## Ga3As2Sb (space group Cm, monoclinic), uniaxially strained by -1.6% along [001]
DFT (PBE) results
lattice constant a: 21.70 Å
lattice constant b: 4.214 Å
lattice constant c: 7.135 Å
density: 5.170 g/cm³
mean distance to the nearest neighbour: 2.518 Å
shortest distance from Ga to its first shell of neighbours: 2.464 Å

## RuFeTe4 (space group P2/m, monoclinic), uniaxially strained by -1% along [010]
DFT (LDA) results
lattice constant a: 5.221 Å
lattice constant b: 3.856 Å
lattice constant c: 6.241 Å
density: 8.819 g/cm³
mean distance to the nearest neighbour: 2.521 Å
shortest distance from Fe to its first shell of neighbours: 2.497 Å

## PbGeI6 (space group P312, trigonal)
PBE+D3(BJ) results
lattice constant a: 7.204 Å
lattice constant c: 6.815 Å
density: 5.645 g/cm³
mean distance to the nearest neighbour: 2.891 Å

## CdSiO3 (space group C2/m)
DFT (PBE) results
lattice constant a: 13.90 Å
lattice constant b: 2.995 Å
lattice constant c: 6.068 Å
density: 4.986 g/cm³
mean distance to the nearest neighbour: 1.758 Å
β of the conventional cell: 96.56 °
measured: CdSiO3 (orthorhombic): density 4.93 g/cm³ (298 K)